First-principles data

gold (space group Fm3̄m)
functional: PBE
remark: doubtful
lattice constant a: 4.155 Å
mean distance to the nearest neighbour: 2.938 Å
lab value: a = 4.079 Å (fcc, 298 K, X-ray diffraction)

Ba2TiMnO6 (space group Fm-3m), Pb substituting for Ba, 1 in 8
functional: PBEsol
remark: not the ground state
lattice constant a: 7.821 Å
mean distance from the doped site to its 12 nearest neighbours: 2.751 Å
change in volume per atom: -0.553 %